Compound	Space group	System	Theory	Remark	Result
cubic Zr₄Cu₂N	Fd3̄m	neutral nitrogen monovacancy, N-rich	r2SCAN	-	formation energy 4.80 eV
(114)-oriented tetragonal CsAg₃Cu₄Al₈Te₁₆ surface	I4̄	-	r2SCAN	perhaps lowered by a distortion	surface energy 0.24 J/m²